First-principles data

r2SCAN ΔSCF gives a Zr atom (bonded to 6 O at 2.05 to 2.15 Å; 3.5 Å from the defect's centre; 3.4 Å into the monoclinic ZrO2(010) from the electrode's outer plane) at La on Zr's site (2.8 Å into the monoclinic ZrO2(010) from the electrode's outer plane) in a stack of O-enriched TiN(001)/monoclinic ZrO2(010)/TiN(001) heterostructure (O excess of 5.5 nm⁻²) (remark: atoms' shifts narrowly missed their lab check; one small model of the interface; includes a wider rearrangement of the stack; a final state screened by an electron from the metal, up to 1 eV under the poorly screened one; the oxide's binding energies are probably too high) a Zr 3d binding energy relative to gas-phase ZrF4 (solid referenced to the Fermi level, gas to the vacuum level) of -9.13 eV.